| Compound | System | Method | Remark | ¹⁷O quadrupolar coupling constant C_Q [MHz] |
|---|---|---|---|---|
| amorphous InGaZnO4 (cooled at 3 K/ps) | O atom (bonded to 2 Ga and 2 Zn; to 1 Ga and 2 Zn without the defect; 2.33 Å from the defect) at an O vacancy holding one H (charge +1; as H on metal; the missing O was bonded to 2 Ga and 2 Zn; nearest metals Zn at 1.6 Å, Zn at 2.2 Å, Ga at 2.3 Å, Ga at 2.6 Å and Ga at 3.5 Å) | LAK on r²SCAN geometries | such values missed their lab check; a learned potential made the glass | -1.21 |